MnCdCl₄, two-dimensional crystal
functional: GGA-PBEsol
VBM depth below vacuum: 6.21 eV